Crystal; Space group; Theory; Remark; Result
Y2TiNbSi2; P-4m2; r2SCAN+D3(BJ)-ATM; doubtful: the cells may be in different spin or electronic states, so their differences needn't come from the stated change; average DOS within approximately ±0.2 eV of the Fermi level 0.635 states/eV per atom
RuTa2; No. 139; DFT-r2SCAN; -; "average DOS within approximately ±0.2 eV of the Fermi level 0.874 states/eV per atom; mean Fermi velocity ⟨vF⟩ 3.861 10⁵ m/s; Hill shear modulus 83.42 GPa; Hill-averaged Young's modulus 225.3 GPa; C11 333.1 GPa; C12 255.4 GPa"